At the r²SCAN+rVV10 level, the etch step *GaF + *NH + HF(g) + HF(g) → *GaF-F + *NH-H + HF(g) (HF splitting its H-F bond over GaF and NH, with a second HF as the proton's relay) on (10-10) face of GaN with one F adsorbed on each topmost Ga site and one H on each topmost N site (0.99 nm² surface cell) (remark: not checked against measurements; a higher saddle may lie on the way; a lower path may exist; the saddle covers only a later part of the step) shows a forward barrier from the adsorbed state of 2.15 eV and an E(TS) − E(separated reactants) of 0.90 eV. At the ωB97M-V/SMD//B3LYP-D4 with no outer waters and a literature proton hydration energy level, [Mg(C2H6O7P2)(H2O)4] = [Mg(C2H5O7P2)(H2O)4]⁻ + H⁺ in aqueous solution (ligand, in any protonation state: 1-hydroxyethane-1,1-diphosphonate) (remark: this method missed its lab check; the method's mean absolute error on like measurements is 4.1 log units) shows an acid dissociation constant (pKa) at 25 °C of 5.2 and a standard Gibbs energy of reaction (Δ_rG°) at 25 °C of 29.5 kJ/mol. According to harmonic transition-state theory on RPBE//rev-vdW-DF2, the reaction Co(tmeda)Cl2* → CoCl2* + tmeda* on Co/Si-terminated CoSi(100) precovered with 5.1 CH3 per nm² (1.56 nm² cell, tmeda: tetramethylethylenediamine) (remark: no saddle was found on the path; may be too fast, as any rise to the separated fragments isn't counted) has a log10 of the reactive sticking probability at 300 °C, assuming no blocking by the layer of -11.1. According to LAK on r²SCAN geometries, a Ga atom (neighbours O at 1.81, 1.82, 1.82 and 1.93 Å; nearest metal Ga at 2.87 Å; 3.09 Å from the defect) at an O vacancy with one H 2.2 Å away (charge 0; as H on metal; the missing O was bonded to 2 Ga and 1 Zn; the metals nearest to the vacant site are Ga at 1.8 Å, Ga at 2.0 Å, Zn at 2.4 Å, Ga at 3.1 Å and Ga at 3.1 Å) in amorphous gallium zinc oxide with an atomic Ga:Zn ratio of 5:1 (remark: a learned potential made the glass; this form is never the stable one in HSE06) has a s-like net spin within the atom's PAW radius of -0.002 electrons, an atomic p spin population (PAW sphere) of -0.004 electrons and a n_d↑ − n_d↓ in the atom's PAW sphere of 0.000 electrons. According to DFT-PBEsol, a single S adatom on monolayer MoTe2 (remark: the same calculation in r2SCAN+rVV10 missed its lab check on barriers) has an activation energy for adatom hopping along the easiest direction of 1.046 eV. According to DD-PBE0 on HSE06 geometries, Ni on Si's site in 3C-SiC in F-43m (3C polytype, charge 0, spin 1, about Cs symmetry, nucleus: Si with 4 C at 1.88 to 1.90 Å, 3.09 Å from the atom with the most spin) has a N↑ − N↓ in the atom's Voronoi cell of 0.004 electrons. At the PBEsol + Kubo-Greenwood level, amorphous Ru48Al12N40 (melt-quenched, atoms at rest) (remark: the same calculation in r2SCAN missed its lab check on glasses; some light atoms bonded to each other; not fully relaxed; a learned potential made the glass) shows a residual dc resistivity of 222 μΩ cm. According to r²SCAN ΔSCF on r²SCAN+rVV10 geometries, a surface Al atom (bonded to 3 N and F; 1.8 Å below the adsorbate-free surface's top heavy atom) beside intact adsorbed acetic acid on (0001)-oriented AlN with three-quarters of a monolayer of fluorine atoms, referenced to the topmost aluminum layer (adsorbate coverage of 1.00 per nm²) (remark: its lab check passed, but had no case like this; the slab has an unscreened polarization field; a bond of the surface opens) has an Al 2p3/2 XPS shift due to final-state effects, measured from the substrate's own peak of 0.29 eV. At the DFT-PBEsol level, the band of the O-H stretch of OH bonded to two Al (the lower in wavenumber of 2 such; 3 modes per cell) at the reacting site before the step Ru(dmbd)(CO)3 → Ru(dmbd)(CO)2* + CO (dmbd = 2,3-dimethylbutadiene) on hydroxylated α-Al2O3(0001) slab bearing 15.3 bridging OH per square nanometer of surface (cell area 1.4 nm²) (remark: not checked against measurements; rough, from few k-points) shows an I_IR per cell (in-plane, x + y) of 80 km/mol. At the rev-vdW-DF2 level, the reaction ZrCl* + H* → Zr* + HCl* on Al-terminated D023-ZrAl3(110) (remark: this method missed its lab check; a lower minimum lies just before the saddle; no saddle was found on the path; the top lies below the separated reactants or products) shows an activation energy along the proposed path, from separately adsorbed reactants of 2.59 eV. According to TASK on r²SCAN+rVV10 geometries, Cl_S-doped HfS2 (P-3m1) at 1.04% site fraction, 3.1×10²⁰ Cl/cm³ (neutral dopants periodically arranged in the layered bulk, cell fixed to the undoped r2SCAN+rVV10 one, spin-orbit interaction omitted) (remark: not checked against measurements) has a calculated E_g (undoped host) of 1.941 eV. At the HSE06-D3//r²SCAN+rVV10 level, NH2 adsorbate on hydroxylated rutile SnO2(110) with surface densities of 4.7 nm⁻² terminal OH and 4.7 nm⁻² bridging OH (associative (non-dissociative) adsorption at 0.78 nm⁻²) (remark: not checked against measurements; depends on the slab's thickness; at best metastable, as a reacted form is lower in r2SCAN+rVV10) shows an adsorption energy, negative when adsorption is favourable of -0.42 eV. According to ωB97M-V//r²SCAN+rVV10, the etch reaction AgCl(s) + CH3OH(g) → Ag(OCH3)(g) + HCl(g) of solid AgCl in Fm-3m (remark: only r2SCAN+rVV10 has a lab check's verdict) has an energy of the overall reaction per atom removed of 4.03 eV. At the RPBE//r²SCAN+rVV10 level, the etch step (*Si)2(*SiF)GeF + HF(g) → (*Si)2GeF2 + *SiHF (HF breaking the Ge-Si dimer bond) on Si0.5Ge0.5(100)-(2×1) surface, each dimer atom capped by one F (initial first coordination shell of one Ge: F at 1.74 Å and Si at 2.40, 2.41, 2.46 Å, in-plane cell area 1.22 nm²) (remark: not checked against measurements; one random arrangement of the alloy) shows a pre-reaction adsorption energy, negative for a bound state of -0.11 eV. According to DFT (LDA), cation–anion co-doped tetragonal ZrO2 (P42/nmc) with Y on 6.25% of cation sites and Cl on 3.12% of anion sites (no applied stress, one SQS realization with cell contents Zr30Y2O62Cl2) (remark: not checked against measurements) has a shortest lattice parameter of the pseudocubic cell of 5.085 Å, an intermediate pseudocubic lattice parameter of 5.104 Å and a maximum pseudocubic lattice parameter of 5.179 Å. At the rev-vdW-DF2 level, H2O* → OH* + H* on Mo(110) already carrying 8.9 × 10¹⁴ Cl adatoms/cm² (surface cell area 1.12 nm²) (remark: the barrier may be too high, as the path starts above the reactants' lowest state; the layer rearranges into a higher form than its reference, and a lower one may exist) shows a d(O–H) at the transition state for the bond being cleaved of 1.28 Å, a rigid-slab imaginary frequency at the first-order saddle point, given as a positive number of 1255 cm⁻¹, a net adsorbate charge at the transition state from Bader analysis of -0.44 e and a change in forward activation energy on including zero-point energy of -0.13 eV. According to r²SCAN on r²SCAN+rVV10 geometries, a W atom (in F5W; bonded to 5 F, and to O of the surface) of the adsorbed product of the step WF6 → WF5* + F* on Ru(0001) surface with a 1/4 ML p(2×2) oxygen adlayer in hcp hollow sites (adsorbate coverage of 0.99 per nm²) (remark: the product may have lower forms) has a ground-state partial charge on W from Bader analysis of 3.22 e, a net Bader charge of the core-ionized tungsten atom, core-hole charge included of 2.87 e and a Bader electrons gained by the adsorbate upon core-hole creation (overestimates the charge transfer) of 1.17. According to G0W0@ωB97X-D3(BJ)//ωB97X-D3(BJ), gaseous Al(OAc)2 (name: bis(acetato)aluminium) (remark: not checked against measurements) has an E_B of occupied level 13 (numbered from the HOMO, degenerate levels grouped) of 18.8 eV, an E_B of occupied level 14 (numbered from the HOMO, degenerate levels grouped) of 19.3 eV, an E_B of occupied level 15 (numbered from the HOMO, degenerate levels grouped) of 24.7 eV, an E_B of occupied level 16 (numbered from the HOMO, degenerate levels grouped) of 30.7 eV and an E_B of occupied level 17 (numbered from the HOMO, degenerate levels grouped) of 34.1 eV. At the HSE06 band edges on the r²SCAN+rVV10 line-up level, a shorted parallel-plate capacitor made of (0001)-oriented WZ ZnO and (111)-oriented, tantalum-terminated TaC electrodes (8 cation planes across the film, misfit taken up by straining the rock-salt TaC, single-domain configuration) (remark: this method missed its lab check; an interface reacted; sensitive to the k-mesh; carriers spilled into the film in r2SCAN+rVV10, so barriers and fields reflect a pinned band edge, not the interface) shows an electron injection barrier at the electrode from which the polarization points away of -0.60 eV, an E_C − E_F at the interface that the polarisation points towards of 0.46 eV, a Schottky barrier for holes Φ_Bp (P away from the contact) of 3.15 eV and an E_F − E_V at the interface that the polarisation points towards of 2.09 eV. At the LAK with a full core hole on r²SCAN geometries level, an O atom (neighbours In at 2.10 Å (which has 5 O), In at 2.15 Å (6 O), In at 2.17 Å (6 O)) in amorphous indium gallium oxide with an atomic In:Ga ratio of 3:1 (defect-free, melt-quenched sample 7, broadened by 1 eV, energy scale aligned to the experimental peak of ZnO) (remark: such values missed their lab check; a learned potential made the glass) shows an oxygen K-edge photoabsorption onset (defined by σ reaching 0.25 Mb) of 531.16 eV, an O K-edge absorption centroid position in the 528–548 eV window of 538.05 eV, a X-ray absorption peak energy E_p (O K edge, 1st of 4 peaks) of 532.7 eV, an energy of the 2nd of 4 peaks in the O K-edge XANES of 536.2 eV, an O K-edge absorption peak energy (3rd of 4 peaks) of 538.6 eV and a X-ray absorption peak energy E_p (O K edge, 4th of 4 peaks) of 543.0 eV. At the LAK on r²SCAN geometries level, an O vacancy (charge +1; the missing O was bonded to 2 Ga and 2 Zn; nearest metals Zn at 1.8 Å, Zn at 1.8 Å, Ga at 2.1 Å, Ga at 2.4 Å and Ga at 3.5 Å) in amorphous gallium zinc oxide with an atomic Ga:Zn ratio of 2:1 (remark: not checked against measurements; a learned potential made the glass; this form is never the stable one in HSE06) shows a standard deviation of the complete electron paramagnetic resonance line shape from hyperfine coupling to indium, gallium and hydrogen nuclei of 3.4 mT, a root-mean-square width of the entire electron spin resonance spectrum arising from indium, gallium and hydrogen hyperfine interactions (neglecting the nucleus that broadens it most) of 2.8 mT and a spin-density participation ratio normalised to a cell of about 170 atoms of 0.049. At the r²SCAN+rVV10 level, one adsorbed hafnium atom at a step with a triangular microfacet (B type) on the (111) surface of aluminum (remark: this method missed its lab check on metal adatoms; the adatom is metastable, as it's lower once it enters or rearranges the surface) shows an adatom adsorption energy at the lower step edge, referenced to the isolated atom (negative if bound) of -5.362 eV. According to HSE06 on r²SCAN geometries, an O atom (bonded to 2 In and 2 Zn; 3.84 Å from the defect) at interstitial H (charge +1; as a hydroxyl; nearest metals In at 2.5 Å, In at 2.5 Å, In at 2.6 Å, In at 2.7 Å and In at 3.5 Å) in amorphous In-Zn oxide (In:Zn = 1:2) (remark: such values missed their lab check; a learned potential made the glass; includes a lasting rearrangement of the glass) has a ¹⁷O quadrupole coupling C_Q (eQV_zz/h) of 2.31 MHz. At the RPBE//rev-vdW-DF2 level, the reaction Rh(CH2CHCHCH2)(Cp)* → Rh(Cp)* + CH2CHCHCH2* on Rh(100) (remark: this method puts whole depositions too far uphill; an adsorbate's ring lies on the surface, and has nearly left its metal) shows a reaction energy for separately adsorbed reactants and products of -1.22 eV.